Os$_{2}$Re$_{3}$Ta$_{4}$Lu in R$\bar{3}$m was studied in r2SCAN meta-GGA, where its calculated band gap equals 0.00 eV.
AlZn$_{2}$CuS$_{4}$ in I$\bar{4}$2m was studied in HSE06 hybrid DFT, where its calculated band gap equals 3.02 eV.
Within HSE06 hybrid DFT, ThB$_{4}$O$_{8}$ in Pnma is found to have a calculated band gap of 6.76 eV.
Within HSE06 with spin-orbit coupling, CsPaP2 in R-3m is found to have a calculated band gap of 1.96 eV.
Th$_{2}$SrBaRb$_{2}$Cs$_{2}$O$_{8}$ in C2/m was studied in HSE06 hybrid DFT, where its calculated band gap equals 3.87 eV.
SnAl$_{12}$Sr$_{8}$O$_{24}$ in Pm$\bar{3}$m was studied in HSE06 hybrid DFT, where its calculated band gap equals 1.54 eV.
Mg13TeS12 in C2/m (start: r²SCAN) was studied in GW (G0W0@r2SCAN), where its calculated band gap equals 2.84 eV.
pyrochlore samarium zirconate was studied in HSE06 hybrid DFT (remark: 4f levels left out), where its calculated band gap equals 4.83 eV.